First-principles data

Task: estimate the r2SCAN result for Cu6AlSn [#187] (remark: doubtful).
Answer: energy of mixing ΔE_mix (reference states: Cu3Sn and Cu3Al, both in space group P63/mmc) 24.36 meV/atom